1. clean m-ZrO2(-111), F atom (in CF; bonded to C) of reacted CF2 (split into CF (on O and Zr) and F (on Zr)), 0.75 nm⁻² coverage: r2SCAN ΔSCF on r2SCAN+rVV10 geometries (remark: not checked against measurements; other products may be lower) F 1s core-electron binding energy shift (ΔCEBE) relative to F bound to C in an isolated CF2 molecule -3.51 eV, initial-state component of the F 1s binding energy shift with respect to F bound to C in gaseous CF2 -1.41 eV, final-state component ΔE_final of the F 1s shift from F bonded to C in CF2 gas -2.10 eV
2. initially bare Si(111), with adatoms and rest atoms (2×2), after adsorbing 3.9 Cl per nm², 1.53 nm² cell: r2SCAN+rVV10 mean Bader charge before modification of surface Si bonded to 1 Cl of the added atoms 0.24 e, mean net atomic charge (Bader) after modification, surface Si with 1 added Cl neighbours 0.73 e, avg. Si-Si back bond length, surface before modification, intact bonds, surface Si with 1 added Cl 2.410 Å, avg. Si-Si back bond length, modified surface, intact bonds, surface Si with 1 added Cl 2.436 Å
3. nitrogen on the oxygen site with added fluorine near the interface of a-Al2O3 on a-InGaZnO4, 6.5 Å from interface 1 on the amorphous InGaZnO4 side: HISS (remark: one site in one model; a metastable level in HSE06; the glass itself may hold the carrier; includes a wider rearrangement of the stack; an unsure charge correction; its depth differs with its charge; the same calculation in HSE06 missed its lab check) defect level (+6/+5) above EV of a-InGaZnO4 2.65 eV
4. carbon-depositing step CH2C* → CH2* + C* on mixed cobalt/silicon-terminated CoSi2(110): r2SCAN+rVV10//rev-vdW-DF2 (remark: not checked against measurements) ΔE of reaction with adsorbates at infinite separation -0.13 eV
5. W-for-Si substitutional defect at the coincidence heterointerface between C54 TiSi2(001) and two stacked graphene sheets, substituting for Si 3.7 Å from the interface plane, one solute atom per 0.59 nm², matched at 1:4 surface cells, rotated by 0.1°, graphene strained by -2.8% and -3.4%, with a the shortest axis and c the longest: r2SCAN+rVV10 (remark: not checked against measurements; an idealized interface, with no sites tried inside the graphene) bulk-to-segregation-site energy difference for the solute, substitutional in bulk TiSi2 as reference (negative = exothermic segregation) -0.75 eV
6. calcium- and silicon-codoped wurtzite GaN, with 8.33% and 8.33% of cation sites occupied, respectively, (0001) layer biaxially strained by -2%, one Ga40Ca4Si4N48 quasirandom cell, no configurational averaging: r2SCAN+rVV10 average Bader charge per N atom -1.76 e
7. amorphous Ga-Zn mixed oxide with a molar Ga-to-Zn ratio of 2:1, Zn atom (bonded to 3 O; to 4 O without the defect; 2.70 Å from the defect) at an O vacancy (charge +2; the missing O was bonded to 2 Ga and 2 Zn; nearest metals Ga at 2.2 Å, Zn at 2.4 Å, Ga at 2.4 Å, Zn at 2.7 Å and Zn at 2.8 Å): r2SCAN (remark: such values missed their lab check; a learned potential made the glass) C_Q (e²qQ/h) of ⁶⁷Zn 54.9 MHz, asymmetry parameter η of the electric field gradient tensor 0.05
8. gaseous LaCl3(py), name: trichloro(pyridine)lanthanum: ωB97X-D3(BJ) maximum bond angle θ(Cl-La-N) 102 °
9. unsupported w-GaN(0001) film (P6_3mc, 7 cation layers), 2×2 cell, 3 OH⁻ on the positive face and 3 H⁺ on the negative face, 1 Y substituting Ga per 35 Å² cell, dopants in the middle layers: r2SCAN+rVV10 (remark: not checked against measurements) ECN_av(Y) 4.0, average Y bond length 2.156 Å, average q_Bader(Y) 1.96 e, bond-vector change averaged over bonds far from the dopants 0.02 Å
10. rutile GeO2 (P42/mnm), vanadium (V, which isn't a vacancy) on Ge's site, charge 0, spin 1/2, about D2h symmetry, nucleus: Ge with 6 O at 1.87 to 1.92 Å, 2.89 Å from the atom with the most spin, mean of 2 alike: HSE06 (remark: the isotropic part lacks core polarization) ⁷³Ge hyperfine principal value A1 (ordered by increasing magnitude) -25.3 MHz, ⁷³Ge hyperfine principal value A2 (ordered by magnitude) -25.5 MHz, germanium-73 hyperfine interaction along the principal axis of strongest coupling -26.9 MHz
11. cubic yttrium sesquioxide, Zr atom occupying an Y lattice site paired with a Ge atom occupying an Y lattice site, -2 charge state, on two yttrium sites, one coordinated by 6 O at 2.25 to 2.33 Å and the other by 6 O at 2.28 Å: r2SCAN (remark: such values missed their lab check) O 1s initial-state CLS (binding-energy scale, perfect-crystal reference) of one atom at a distance of 1.5 Å from the defect centre -0.75 eV, O 1s initial-state CLS (binding-energy scale, perfect-crystal reference) of one atom at a distance of 1.9 Å from the defect centre -0.57 eV, mean initial-state O 1s binding energy shift of 3 atoms at 2.9 Å from the defect centre, relative to the pristine crystal -0.18 eV, O 1s initial-state CLS (binding-energy scale, perfect-crystal reference) of one atom at a distance of 3.4 Å from the defect centre -1.02 eV, initial-state O 1s core-level binding-energy shift relative to the perfect crystal (single atom 3.8 Å from the defect center, lower value of the 2 inequivalent sites at that distance) -0.35 eV, O 1s BE(defective) − BE(pristine), initial state only, single atom, higher-valued of 2 kinds of site at 3.8 Å from the defect centre -0.27 eV
12. HfZrO4 (Pc), Ta on Hf's site next to Y on Hf's site, an ordered alloy, in its lowest form at each charge: DD-r2SCAN (remark: the supercell may bias an open shell's anisotropy; not checked against measurements) lowest eigenvalue of the elastic dipole tensor in charge state -1, with the Fermi level at the VBM (positive for lattice expansion) 5.0 eV, intermediate principal value of the force dipole tensor (elastic dipole, positive for dilation of the crystal) in the -1 charge state, EF at the valence band top 7.7 eV, largest eigenvalue of the defect force-dipole tensor at charge -1, with the Fermi level at the valence band edge (positive when the defect expands the lattice) 11.4 eV
13. 6-atom Re cluster on the β-Si3N4(10-10) surface terminated by 4.5 NH2 and 4.5 NH per nm², unreacted with the surface: HSE06+D3(BJ)//r2SCAN+rVV10 (remark: the same calculation in r2SCAN+rVV10 missed its lab check; may include a change of the surface itself) flat-lying to heaped or upright conversion energy -4.72 eV
14. Q³ α-cristobalite SiO2(101) surface (4.9 SiOH nm⁻²), loss peak (mostly the antisymmetric Si-O stretch of O bonded to two Si) in the infrared difference spectrum (after less before, reacting groups only, field normal to the surface, 20 cm-1 line width) of the step O-SiMe3* + [AlMe2(OiPr)]2 → O-Al2Me3(OiPr)2* + SiMe4 (earlier: SiMe3(NMe2) binds at O-H and loses NMe2 as HNMe2), cell covering 1.6 square nanometres: r2SCAN+rVV10 (remark: such values missed their lab check in r2SCAN+rVV10; the product may have lower forms) ω_harm 1085 cm⁻¹
15. cyclo[CH(SiI)CHCHCHCH]* dissociating to (Cp)* + SiI* on the silicon/titanium-terminated C54-TiSi2(131) surface (axes a < b < c): harmonic transition-state theory on r2SCAN+rVV10//rev-vdW-DF2 (remark: the same calculation in rev-vdW-DF2 missed its lab check on barriers) log10 of the rate constant of the forward reaction in s⁻¹ at 200 °C 3.8, log10 of the rate constant of the forward reaction in s⁻¹ at 300 °C 5.6, log10 of the rate constant of the forward reaction in s⁻¹ at 400 °C 6.8, log10 of the reverse rate coefficient in s⁻¹ per surface site at 300 °C, for unit coverages of the reacting species -6.9
16. amorphous Ga-Zn mixed oxide with a molar Ga-to-Zn ratio of 1:5, Ga atom (bonded to 5 O; to 4 O without the defect; 3.44 Å from the defect) at an O vacancy holding two H (charge 0; as two H on metals; the missing O was bonded to 2 Ga and 1 Zn; nearest metals Ga at 1.8 Å, Zn at 2.0 Å, Ga at 2.8 Å, Zn at 3.2 Å and Zn at 3.3 Å): LAK on r2SCAN geometries (remark: such values missed their lab check; a learned potential made the glass; includes a lasting rearrangement of the glass; the sign means little, as η is near 1) quadrupole interaction constant C_Q of the ⁷¹Ga nucleus 7.3 MHz
17. gaseous GeF(NH2)2, name: diamidofluorogermanium: binary-encounter-Bethe (BEB) theory on G0W0 levels//ωB97X-D3(BJ) (remark: not checked against measurements) incident electron energy at maximum ionization cross section 80 eV
18. gas-phase formation of GeH3Cl and HCl from GeH2Cl2 and H2 by protonolysis: r2SCAN-D4//ωB97X-D3(BJ) (remark: the same calculation in ωB97M-V missed its lab check on activation energies) activation enthalpy at 298 K relative to the separated reactants on the singlet surface 189.3 kJ/mol
19. Ga-doped monoclinic Hf0.5Zr0.5O2 (P21/c) with Ga on 12.5% of cation sites and charge-compensating vacancies on 3.12% of O sites, epitaxially strained to the (111) plane of the polar phase at +2% biaxial strain, in its own lowest-energy orientation, single Hf14Zr14Ga4O62 SQS: LDA (remark: not checked against measurements; the polar phase is strongly distorted) energy relative to the polar orthorhombic Pca2_1 film -3.6 meV per formula unit
20. clean Ir(111), band of the antisymmetric C-H stretch of CH3 bonded to C (2 modes per cell) at the reacting site after the step Ru(EtCp)2 → C14H17Ru* + H* (Ru(EtCp)2 dissociates at a C-H bond of an ethyl's CH3), cell covering 1.0 square nanometres: rev-vdW-DF2 (remark: not checked against measurements; the product may have lower forms) infrared band strength per cell for out-of-plane polarisation 4.7 km/mol
21. aluminium nitride, Re atom occupying an Al lattice site, spin magnetic moments of 1 and 0 μB in charge states +1 and 0, respectively: HISS (remark: such values missed their lab check) Franck–Condon energy EFC in final charge state +1, from the ground-state geometry of initial charge state 0 0.77 eV, Huang–Rhys factor on the q = +1 potential energy surface, starting from the q = 0 structure 17, accepting-mode phonon energy ħΩ for charge state +1, along the +1/0 configuration coordinate 38 meV, Franck–Condon energy EFC in final charge state 0, from the ground-state geometry of initial charge state +1 0.76 eV, Huang–Rhys factor on the q = 0 potential energy surface, starting from the q = +1 structure 17, accepting-mode phonon energy ħΩ for charge state 0, along the +1/0 configuration coordinate 38 meV
22. gas-phase dissociation Ti(OMe)4(NHMe2)⁺ (in loosely held pieces) → Ti(OMe)4⁺ + HNMe2: ωB97M-V//ωB97X-D3(BJ) (remark: not checked against measurements; DFT may falsely share the charge between the ion's pieces) energy of dissociation at 0 K 1.92 eV
23. otherwise clean GaAs(110), reaction H* + H* → H2(g) (recombinative desorption) at two bonded surface atoms (Ga-H and Sb-H), 1.35 nm² cell: r2SCAN+rVV10 (remark: this method missed its lab check on barriers) activation energy 1.06 eV, Eb,rev referenced to the adsorbed products 1.24 eV
24. c-diindium trioxide, O vacancy paired with a Hf atom occupying an In lattice site, In site with 6 O ligands, mean bond length 2.19 Å, net spin moment 1 μB when the charge is +2 and 0 μB when it is +1: r2SCAN (remark: the pair isn't bound at some charges; this method missed its lab check) (2+/1+) level relative to the valence band maximum 1.61 eV, (2+/1+) level's depth below the conduction band minimum 0.06 eV
25. amorphous In-Zn oxide (In:Zn = 1:2), O atom (of a hydroxyl; neighbours Zn at 2.01 Å (which has 4 O), Zn at 2.11 Å (4 O), In at 2.21 Å (6 O); H at 0.975 Å; 0.98 Å from the defect) at interstitial H (charge -1; as a hydroxyl; nearest metals In at 2.4 Å, Zn at 2.5 Å, Zn at 2.5 Å, In at 2.6 Å and Zn at 3.4 Å): LAK on r2SCAN geometries (remark: such values missed their lab check; a learned potential made the glass; it may ionize in a larger cell; metals trap two of the electrons, and in HSE06 such forms are almost never as stable as charge +1) ¹⁷O C_Q -6.04 MHz, asymmetry parameter η of the electric field gradient tensor 0.19
26. amorphous In-Ga-Zn-O (In:Ga:Zn = 1:2:1), In atom (bonded to 5 O at 2.06 to 2.19 Å), quenched sample no. 5, free of defects: r2SCAN with semicore states (remark: such values missed their lab check, which had only other elements; a learned potential made the glass) ¹¹⁵In quadrupolar coupling constant C_Q 360 MHz
27. aqueous In(OH)2(H2O)-AsH2 + OH⁻ reaction (In–As cleavage, InAs cluster model), no added explicit water, 1 mol L⁻¹ etchant, hydrolytic cleavage path: PBE0-D3(BJ)/SMD//B3LYP-D4 (remark: this method missed its lab check; the change with temperature is unreliable; the metal has fewer neighbors than in many solids, so may react far more easily than its film; the metal may hold too few waters; with so few waters the barrier may be far off; ωB97M-V's barriers on metals are below measured ones) log10 of the per-bond transition state theory rate in s⁻¹ at 80 °C in 1 M etchant -2.7
28. the aqueous cleavage of the Si-Ge bond of Si(GeH3)(OH)2-GeH3 (a cluster model of SiGe) by HF, 2 further explicit waters, etchant at 1 mol/L, associative path: ωB97M-V/SMD//B3LYP-D4 (remark: this method missed its lab check) E_elec(PC) rel. to isolated reactants -149.5 kJ/mol
29. one carbon atom introduced into the amorphous Ru70Ta30 structure, mean of the supercells, without zero-point correction: RPBE on rescaled r2SCAN geometries (remark: not checked against measurements; for H in metallic glasses such barriers are mostly above the measured ones; a learned potential made the glass) activation energy for permeation per atom, referenced to carbon in diamond 1.01 eV, activation energy for diffusion 1.19 eV
30. alpha-aluminum(III) oxide, P interstitial, defects of charge -1 at 1×10²⁰ cm⁻³, 300 K, single-mode relaxation time approximation, no scattering by free electrons or holes: PBEsol (partly with r2SCAN force constants) + T-matrix and Boltzmann transport (remark: the same calculation in r2SCAN missed its lab check on dopants that give free carriers; the defect's scattering is probably a little low) phonon frequency at 50% cumulative lattice thermal conductivity 3.6 THz, phonon MFP Λ at κ_cum/κL = 50% 39 nm
31. diffusion of the pair of substitutional W and a vacancy on Ni sites in bulk MnP-type NiSi: RPBE (remark: not checked against measurements) energy barrier for migration 1.97 eV
32. dmap release from surface-bound AlH(dmap) on Al-terminated NiAl(100), with both fragments remaining adsorbed, dmap: 1-dimethylamino-2-propoxide: r2SCAN+rVV10//rev-vdW-DF2 (remark: the same calculation in rev-vdW-DF2 missed its lab check) barrier height from the adsorbed reactant to the transition state 1.56 eV